First-principles data

a free-standing (11-20) film of 10 cation layers cut from wurtzite (P63mc) AlN, with 4 H2O taken up on each face per 27 Å² cell; r²SCAN+rVV10 (remark: not checked against measurements); average q_Bader of surface OH bound to 1 cation -0.83 e; average Bader charge of surface H2O not bonded to any cation -0.03 e